DFT results

Calculations on hexagonal-diamond Ge (space group P63/mmc) (started as lonsdaleite) with DFT (LDA) (remark: doubtful) yield a shear modulus (Hill average) of 50.15 GPa, a Young's modulus (Hill average) of 122.6 GPa, an elastic constant C11 of 144.6 GPa, an elastic constant C12 of 51.69 GPa, an elastic constant C13 of 22.54 GPa and an elastic constant C33 of 179.4 GPa. Experimentally, Ge (Fd-3m) has a shear modulus of 53 GPa and a Young's modulus of 141 GPa (single crystal).